[PBEsol+D3(BJ)] KCeSiS4 (space group P21, #4), point defect P_S (site 2 of 4), 12.5% P doping: total magnetization of the cell = 1 μ_B, highest spin magnetic moment among all atomic sites = 0.544 μ_B
[r2SCAN] Ca2MgO3 (space group P-3m1, #164), point defect Cu_Mg, 1/4 substitution: substitutional energy = 4.9 eV
[PBEsol] ordered Mg0.75Zn0.25Pt (space group I4/mmm, #139), neutral point defect Pt_Mg (next to 4 Mg and 8 Pt), periodic cell with 32 atoms: electronic DOS in a window of about ±0.4 eV centered on the Fermi energy = 0.279 states/eV per atom
[PBEsol] SnSb3 (space group Pmm2, #25), point defect Si_Sb (next to 2 Sb and 4 Sn), 1/24 substitution (remark: doubtful: it relaxed to a cell whose proportions differ from the given one's by over 8%): substitutional energy = 0.8 eV